Computed values

r2SCAN run on Cu (#225), ordered Cd-for-Cu substitution (1 per 16 Cu sites), charge-neutral Cu15Cd supercell (Im-3m) under uniaxial tensile stress along [110] finished: transverse strain along [001] at 1% tensile strain = -0.9 %, transverse strain along [001] at 2.5% tensile strain = -2.2 %, transverse strain along [001] at 5% tensile strain = -4.6 %, transverse strain along [001] at 6.2% tensile strain = -6.0 %, transverse strain along [001] at 7.5% tensile strain = -7.4 %, transverse strain along [001] at 10% tensile strain = -10.8 %